Simulation summary

r²SCAN predicts that a complex of a substitutional Mg impurity at the Si site and a substitutional vanadium impurity at the Si site in 4H-carborundum (minimum-energy configuration at every charge state) (remark: not checked against measurements) has a P_min (q = -2, EF at VBM), lowest principal value of the elastic dipole tensor Pij (P > 0 for expansion) of 11.2 eV, an intermediate principal value of the force dipole tensor (elastic dipole, positive for dilation of the crystal) in the -2 charge state, EF at the valence band top of 17.7 eV and a highest principal component of the elastic dipole tensor, P_max (charge state -2, Fermi level at the valence band maximum, positive for expansion of the host) of 21.4 eV. r²SCAN predicts that Ca on Al's site next to a vacancy of N in wurtzite AlN in P63mc (in its lowest form at each charge) (remark: not checked against measurements) has an algebraically smallest eigenvalue of Pij, the elastic dipole tensor, in the 0 charge state (positive if the crystal expands) of 7.8 eV, an intermediate eigenvalue of the elastic dipole tensor in charge state 0 (positive for lattice expansion) of 11.1 eV and an elastic dipole tensor, max. principal value (q = 0, > 0 for expansion) of 16.3 eV. HSE gives the Ta_Hf-Y_Hf associate in monoclinic hafnium(IV) oxide in P21/c (minimum-energy configuration at every charge state) (remark: the supercell may bias an open shell's anisotropy; not checked against measurements) a P_min (q = +1, EF at VBM), lowest principal value of the elastic dipole tensor Pij (P > 0 for expansion) of 3.6 eV, an intermediate principal value of the force dipole tensor (elastic dipole, positive for dilation of the crystal) in the +1 charge state, EF at the valence band top of 5.3 eV and a highest principal component of the elastic dipole tensor, P_max (charge state +1, Fermi level at the valence band maximum, positive for expansion of the host) of 5.9 eV.